We ran transition-state theory on PBEsol with r2SCAN+rVV10's prefactor on a single ruthenium adatom at the B-type step edge, with its triangular microfacet, on copper (111) (remark: the same calculation in r2SCAN+rVV10 missed its lab check on barriers; the adatom is metastable, as it's lower once it enters or rearranges the surface) and found that its interlayer mass-transport rate per path, hopping mechanism, downward, at 25 °C is 0.00062 s⁻¹, its interlayer mass-transport rate per path, hopping mechanism, downward, at 100 °C is 0.81 s⁻¹, its interlayer mass-transport rate per path, hopping mechanism, downward, at 250 °C is 2900 s⁻¹ and its interlayer mass-transport rate per path, hopping mechanism, downward, at 400 °C is 270000 s⁻¹.
We ran transition-state theory on RPBE with r2SCAN+rVV10's prefactor on a single Cu adatom at an A step (with a square microfacet) of Ir(111) (remark: the same calculation in r2SCAN+rVV10 missed its lab check on barriers) and found that its interlayer mass-transport rate per path, hopping mechanism, downward, at 25 °C is 1.3e+10 s⁻¹ and its interlayer mass-transport rate per path, hopping mechanism, downward, at 100 °C is 3.7e+10 s⁻¹.